{"compound": "CsNa2InCl6", "space_group": "R3", "method": "r²SCAN+rVV10+SOC", "remark": "doubtful", "hole effective mass (harmonic mean over directions) [m₀]": 2.469}
{"compound": "RbAgCl2", "space_group": "P4/nmm", "method": "DFT-LDA", "hole effective mass (harmonic mean over directions) [m₀]": 1.437}
{"compound": "Cd2SrBr6", "space_group": "P-62m", "method": "PBEsol+D3", "remark": "doubtful", "hole effective mass (harmonic mean over directions) [m₀]": 1.659}
{"compound": "Li2YBiTe4", "space_group": "P2/m", "method": "SCAN", "hole effective mass (harmonic mean over directions) [m₀]": 0.265}